With DFT-r2SCAN, we obtain for hexagonal MoPt3 (space group #194) a heat of formation of -0.25 eV atom⁻¹.

Calculations on BaBi2Se6 (space group P-31m) with DFT-PBEsol yield a heat of formation of -0.45 eV atom⁻¹.

Calculations on orthorhombic MoCu (space group #62) with DFT-r2SCAN yield a heat of formation of 0.26 eV atom⁻¹.

Calculations on hexagonal SrAg2Al3 (space group #191) with TPSS yield a heat of formation of -0.26 eV atom⁻¹.

With WC, we obtain for orthorhombic ordered Hf0.25Zr0.5Ti0.25S2 (space group #21) a heat of formation of -1.49 eV atom⁻¹.

With DFT-r2SCAN, we obtain for rhombohedral YAlO3 (yttrium orthoaluminate) (space group #167) a heat of formation of -3.68 eV atom⁻¹. In the lab, YAlO3 (perovskite, Pnma) shows a formation enthalpy of -1813.4 kJ/mol, or -3.7589 eV/atom (298 K).

Calculations on orthorhombic InGaNAs (space group #25) with vdW-DF-cx (remark: doubtful: it includes the strain energy of another functional's geometry) yield a heat of formation of -0.10 eV atom⁻¹.

Calculations on Ca2Zn4AlSi3 (space group C222) with DFT-HSE06 yield a heat of formation of -0.19 eV atom⁻¹.